{"formula": "Au5Zn4Ge", "sg": "P4/mmm, tetragonal", "case": "at 16 GPa", "xc": "HISS", "density of states N(E) averaged over approximately E_F ± 0.2 eV [states/eV per atom]": 0.178}
{"formula": "Fe4PtPd", "sg": "F-43m, cubic", "xc": "GGA-PBEsol", "remark": "without LO-TO splitting", "maximum zone-center phonon frequency (no LO-TO splitting) [cm^-1]": 346}
{"formula": "VCoGe", "sg": "Pnma", "case": "-0.8% biaxial strain in the (001) plane", "xc": "GGA-PBEsol", "strain energy per atom [meV per atom]": 1.764, "average in-plane stress (tensile positive) [GPa]": -2.713}
{"formula": "Ba2LaIrO6", "sg": "C2/m", "case": "+1% biaxial strain in the (001) plane, other dimensions held", "xc": "HSE06", "largest local magnetic moment (spin contribution) [Bohr magnetons]": 1.297}
{"formula": "MgCdSe2", "sg": "Amm2", "case": "+1% biaxial strain in the (100) plane", "xc": "GGA-PBEsol", "median energy of optical transitions [eV]": 5.263, "strain energy per atom [meV per atom]": 0.436, "average in-plane stress (tensile positive) [GPa]": 0.347}
{"formula": "Pd6HfGe4", "sg": "P-6m2, hexagonal", "xc": "PET-OMat-S (machine-learned potential)", "C44 [GPa]": 52.71, "ν (Hill average)": 0.400, "polycrystalline P-wave velocity [km/s]": 4.298, "v_t (polycrystal) [km/s]": 1.757, "Debye temperature Θ_D from the average sound velocity [K]": 233.6}
{"formula": "Ba2RuPbS6", "sg": "P4/mmm, tetragonal", "case": "at 2 GPa", "xc": "r²SCAN", "calculated band gap [eV]": 0.00}
{"formula": "ZrTiAs2Se2", "sg": "C2/c", "xc": "LDA", "remark": "doubtful: it includes the strain energy of another functional's geometry", "ΔH_f [eV atom⁻¹]": -1.05}